Calculated properties

TASK predicts that orthorhombic MnTaAsO2 (space group Cmcm, no. 63) has an excess of the minimum direct energy gap over E_g (DFT, TASK functional) of 0.00 eV.

r²SCAN predicts that monoclinic CeOF2 (space group P21/c, no. 14) (spin polarization neglected) has a D_calc of 6.31 g/cm3 and a cohesive energy per atom of 6.03 eV atom⁻¹.

HSE predicts that wurtzite AlN (space group P63mc) has a calculated band gap of 5.62 eV. In the lab, it shows a band gap of 6.2 eV (adamantine, 300 K).

r2SCAN+rVV10 gives cubic magnesium selenide (MgSe) (space group P4332, no. 212) an average volume per atom of 42.5 Å3/atom.

r²SCAN predicts that tetragonal ScHf3AuZn (space group P4mm, no. 99) has a total magnetic moment per atom of 0.00 μ_B/atom.

r²SCAN predicts that beta-potassium tetrafluoroargentate(II) (bands: r2scan) has a bandwidth W of the frontier d band of 0.46 eV, a largest transfer integral within the frontier d-band manifold of 0.076 eV, a number of dimensions spanned by the strong hopping paths of 1 and an energy spread of the frontier d-orbital levels of 0.00 eV.

r2SCAN+D4 gives hexagonal zirconium(III) iodide (ZrI3) (space group P-62c, no. 190) a calculated band gap of 0.67 eV.

r2SCAN+U predicts that tetragonal titanous fluoride (TiF3) (space group I41/a, no. 88) has a total magnetic moment per atom of 0.25 μ_B/atom.

r2SCAN+U gives trigonal Rb2CuMoCl6 (space group P-3m1, no. 164) a D_calc of 3.43 g/cm3 and an energy relative to competing phases of 14 meV atom⁻¹.

r2SCAN+U predicts that Bi3Ni2TaO9 (space group P212121) has a total magnetic moment per atom of 0.00 μ_B/atom.

r²SCAN predicts that tetragonal KCaCo4As4 (space group P4/mmm, no. 123) has a modulus of rigidity of 32 GPa and an elastic modulus (E) of 79 GPa.

r²SCAN predicts that Cr2RhS4 (space group Fd-3m) has an E_form of -0.78 eV atom⁻¹.

GGA-PBE gives trigonal Li5C3S2 (space group P-3m1, no. 164) an E_form of -0.73 eV atom⁻¹.

r2SCAN+rVV10 gives monoclinic UCI (space group C2/m, no. 12) (spin polarization neglected) a D_calc of 9.05 g/cm3, a cohesive energy per atom of 5.61 eV atom⁻¹ and a total DOS at the Fermi energy of 0.964 per eV per atom.

rev-vdW-DF2 predicts that trigonal Li2Sr2LaN3 (space group P3m1, no. 156) has a D_calc of 4.00 g/cm3 and a total DOS at the Fermi energy of 0.763 per eV per atom.

HSE predicts that orthorhombic Ti2O3(SO4) (space group Pna21, no. 33) has an average volume per atom of 16.1 Å3/atom.